First-principles data

Q: What does optB86b-vdW on r²SCAN geometries give for vacancy-mediated Be diffusion in OsAl (Pm-3m) (Os-site substitutional–vacancy pair, vacancy also on the Os site) (remark: not checked against measurements)?
A: The binding energy of the solute–vacancy pair (positive values mean binding) is 0.29 eV.